Simulation summary

PdPt3Se8 (R-3), +2.4% biaxial strain in the (0001) plane, other dimensions held by r2SCAN+SOC → electronic density of states near the Fermi level (within about 0.4 eV) 0.634 states/eV per atom
monoclinic ordered Pb3Sn2Se2Te0.5S2.5 (Pm, No. 6) by PET-MAD-S 1.6 (machine-learned potential) → volume 29 Å^3/atom
NiSi2 (Pnnm) by rSCAN → calculated E_gap 0.0 eV
tetragonal Cr2Ru5Rh5 (P4mm, No. 99), P4mm ordering, 62% unlike pairs by MS2 (remark: doubtful: it includes the strain energy of another functional's geometry) → energy relative to the Pmmm ordering -8.512 meV atom⁻¹